Calculated properties

outward diffusion of fluorine at the Si/Ti-terminated C54-TiSi2(131) surface (lattice labelled with a < b < c, θ = 1.4 F atoms nm⁻², segregation from the preferred site no more than 2.15 Å deep to the preferred surface site) was studied in rev-vdW-DF2 (remark: not checked against measurements; a host atom moved far off its site; metastable, as a structure with a displaced host atom lies lower; the saddle leads to a state with a displaced host atom), where its pre-exponential factor k0 of the rate coefficient at 300 °C equals 7.1e+12 s⁻¹.